First-principles data

Calculations on H2O2 adsorbed on bare Ir(111) (coverage 0.98 per nm², intact) with rev-vdW-DF2 (remark: at best metastable, as a reacted form is lower in r2SCAN+rVV10) yield a closest bonding distance of adsorbate O to surface Ir of 2.24 Å.